Simulation summary

Calculations on dissociative electron attachment to gas-phase MoFCl yielding F⁻ and MoCl with PBE0-D3(BJ)//ωB97X-D3(BJ) (remark: not checked against measurements) yield a thermochemical threshold energy at 0 K of 1.74 eV.
With PBE0-D3(BJ)//ωB97X-D3(BJ), we obtain for the gas-phase dissociative electron attachment e⁻ + Al(OMe) → Al⁻ + OCH3 (remark: not checked against measurements) a thermochemical threshold energy at 0 K of 4.28 eV.
Calculations on the ionizing electron–SnH2(NH2)2 collision in the gas phase that yields the SnH2(NH2) cation, a neutral NH2 fragment and 2 free electrons with CCSD(T)//ωB97X-D3(BJ) (remark: not checked against measurements) yield a thermochemical threshold energy at 0 K of 10.09 eV.
Calculations on dissociative ionization of gaseous H3PO3 into HOPHO2 + H⁺ + 2 e⁻ by electron impact (parent molecule: phosphonic acid) with B2GP-PLYP-D3(BJ)//ωB97X-D3(BJ) (remark: not checked against measurements) yield a thermochemical threshold energy at 0 K of 18.42 eV.
Calculations on the gas-phase dissociative electron attachment e⁻ + BCl(NMe2) → BCl + NMe2⁻ with B2GP-PLYP-D3(BJ)//ωB97X-D3(BJ) (remark: not checked against measurements) yield a thermochemical threshold energy at 0 K of 3.33 eV.
Calculations on the gas-phase dissociative electron attachment e⁻ + SnEt4 → SnEt3 + C2H5⁻ with r²SCAN-D4//ωB97X-D3(BJ) (remark: not checked against measurements) yield a thermochemical threshold energy at 0 K of 2.87 eV.
Calculations on the gas-phase dissociative ionization e⁻ + SnPhCl3 → SnCl3 + Ph⁺ + 2 e⁻ with ωB97M-V//ωB97X-D3(BJ) (remark: not checked against measurements) yield a thermochemical threshold energy at 0 K of 11.37 eV.
Calculations on the dipolar dissociation (DD) channel e⁻ + SnOCl → O⁻ + [SnCl]⁺ + e⁻ (gas phase) with B2GP-PLYP-D3(BJ)//ωB97X-D3(BJ) (remark: not checked against measurements) yield a thermochemical threshold energy at 0 K of 9.04 eV.
Calculations on the gas-phase ion-pair formation e⁻ + ScCl2(NHMe) → ScCl(NHMe)⁺ + Cl⁻ + e⁻ with PBE0-D3(BJ)//ωB97X-D3(BJ) (remark: not checked against measurements) yield a thermochemical threshold energy at 0 K of 7.96 eV.
Calculations on the gas-phase dissociative ionization e⁻ + TeEtCl → TeCl⁺ + C2H5 + 2 e⁻ with PBE0-D3(BJ)//ωB97X-D3(BJ) (remark: not checked against measurements) yield a thermochemical threshold energy at 0 K of 10.98 eV.
With PBE0-D3(BJ)//ωB97X-D3(BJ), we obtain for the gas-phase DEA channel PO(OH)2 + e⁻ → P(OH)2⁻ (as loosely bound fragments) + O (remark: not checked against measurements; a ground state's spin is unsure) a thermochemical threshold energy at 0 K of 4.74 eV.
With r²SCAN-D4//ωB97X-D3(BJ), we obtain for the gas-phase dissociative electron attachment e⁻ + Te(SiMe3) → Te⁻ + SiMe3 (remark: not checked against measurements) a thermochemical threshold energy at 0 K of 0.91 eV.
Calculations on the gas-phase dissociative ionization e⁻ + nBuOH → CH3CH2CH2CH2O⁺ (rearranged) + H + 2 e⁻ (parent molecule: 1-butanol) with ωB97M-V//ωB97X-D3(BJ) yield a thermochemical threshold energy at 0 K of 10.36 eV.
Calculations on the gas-phase dissociative ionization e⁻ + Sn(allyl) → Sn⁺ + allyl + 2 e⁻ with PBE0-D3(BJ)//ωB97X-D3(BJ) (remark: not checked against measurements) yield a thermochemical threshold energy at 0 K of 9.20 eV.
With ωB97M-V//ωB97X-D3(BJ), we obtain for e + CF3SF5 → F + SF5CF2+ + 2e (dissociative ionization, gas phase) (parent molecule: trifluoromethylsulfur pentafluoride) (remark: not checked against measurements) a thermochemical threshold energy at 0 K of 14.24 eV.
Calculations on the gas-phase dissociative electron attachment e⁻ + BCl2(OPh) → BCl2 + OPh⁻ with r²SCAN-D4//ωB97X-D3(BJ) (remark: not checked against measurements) yield a thermochemical threshold energy at 0 K of 2.42 eV.
With ωB97M-V//ωB97X-D3(BJ), we obtain for the ionizing electron–NbO(OH)2 collision in the gas phase that yields the NbO(OH) cation, a neutral OH fragment and 2 free electrons (remark: not checked against measurements) a thermochemical threshold energy at 0 K of 12.63 eV.
Calculations on dissociative ionization of gaseous SiCl3Br into SiCl2Br + Cl⁺ + 2 e⁻ by electron impact with PBE0-D3(BJ)//ωB97X-D3(BJ) (remark: not checked against measurements) yield a thermochemical threshold energy at 0 K of 17.46 eV.
With B2GP-PLYP-D3(BJ)//ωB97X-D3(BJ), we obtain for gas-phase I⁺ formation via e⁻ + CaI → Ca + I⁺ + 2e⁻ (remark: not checked against measurements) a thermochemical threshold energy at 0 K of 13.12 eV.
With PBE0-D3(BJ)//ωB97X-D3(BJ), we obtain for the gas-phase dissociative electron attachment e⁻ + Ru(iPrCp)2 → Ru(iPrCp) + iPrCp⁻ (remark: not checked against measurements) a thermochemical threshold energy at 0 K of 4.26 eV.
Calculations on the gas-phase dissociative electron attachment e⁻ + ZrI4 → ZrI3⁻ + I with B2GP-PLYP-D3(BJ)//ωB97X-D3(BJ) (remark: not checked against measurements; a ground state's spin is unsure) yield a thermochemical threshold energy at 0 K of 1.97 eV.
Calculations on the gas-phase dissociative electron attachment e⁻ + GeCl2(OiPr) → GeCl2 + OiPr⁻ with B2GP-PLYP-D3(BJ)//ωB97X-D3(BJ) (remark: not checked against measurements) yield a thermochemical threshold energy at 0 K of 0.10 eV.
Calculations on dissociative ionization of gaseous BOCl2 into BOCl + Cl⁺ + 2 e⁻ by electron impact with ωB97M-V//ωB97X-D3(BJ) (remark: not checked against measurements) yield a thermochemical threshold energy at 0 K of 14.09 eV.
Calculations on the capture of a free electron by vapor-phase TiCl3(OSiH3) with dissociation to TiCl3⁻ + SiH3O with ωB97M-V//ωB97X-D3(BJ) (remark: not checked against measurements; unsure, as CCSD(T) disagrees) yield a thermochemical threshold energy at 0 K of 2.32 eV.